Calculated properties

| compound | symmetry | case | measured | functional | remark | result |
|---|---|---|---|---|---|---|
| CH₂C(O)O/Mo(110) | - | - | - | rev-vdW-DF2 | this method missed its lab check | formation energy referenced to gas-phase CH₄, H₂O and H₂ 0.64 eV |
| ZrSi2 | Cmcm | (110) surface, outer planes as cut: Si/Si/Si/Zr at depths of 0.0/0.4/1.1/1.6 Å, axes: 3.7 × 14.8 × 3.7 Å | ZrSi2 (Cmcm): work function 3.9 eV (approximate mid-value of reported values) | RPBE//rev-vdW-DF2 | not checked against measurements | workfunction 4.83 eV |